formula & space group & theory & partial birefringence n$_g$ − n$_m$ \\
\hline
NbS2Br2 & C2/m & derived from perturbation theory for the dielectric response (r²SCAN) & 0.128 \\
IrI2Cl & C2/m & derived from perturbation theory for the dielectric response (r²SCAN) & 0.206 \\
NbS2Cl2 & C2/m & derived from perturbation theory for the dielectric response (r²SCAN) & 0.131 \\
tetragonal lutetium oxyiodide & P4/nmm & derived from perturbation theory for the dielectric response (r²SCAN) & 0.000 \\
TlIBrF & P21/m & derived from perturbation theory for the dielectric response (r²SCAN) & 0.512 \\
monoclinic IrBrCl$_2$ & C2/m & derived from perturbation theory for the dielectric response (r²SCAN) & 0.063 \\
monoclinic iridium(III) iodide & C2/m & derived from perturbation theory for the dielectric response (r²SCAN) & 0.001 \\
triclinic NaNbBr$_3$Cl$_5$ & P1 & derived from perturbation theory for the dielectric response (r²SCAN) & 0.447 \\